cubic KSrRhH6 (F-43m), +2% biaxial strain in the (110) plane by r2SCAN -> lowest optical phonon at the zone centre (negative if imaginary) 110.2 cm⁻¹, mean electronic relative permittivity 3.351, long-wavelength refractive index (mean over directions) 1.831